Calculated properties

The (11-20) surface of wurtzite ZnS [P63mc] (7.6 Å film) was studied in DFT-PBEsol, where its conduction band minimum below the vacuum level equals 3.47 eV. As measured, ZnS (phase not stated) has an electron affinity of 3.9 eV (300 K).
The (10-10) surface of wurtzite CdSe [P63mc] (14.9 Å film) was studied in DFT-PBEsol, where its conduction band minimum below the vacuum level equals 4.67 eV. As measured, CdSe (hexagonal, P63mc) has an electron affinity of 4.95 eV.
Within PBE+D3(BJ), a 2D form of 6R-I2Pb (3 monolayers) is found to have a conduction band minimum below the vacuum level of 3.81 eV.
A 2D form of tetragonal BiIO [P4/nmm] (3 monolayers) was studied in PBE+D3(BJ), where its conduction band minimum below the vacuum level equals 4.73 eV.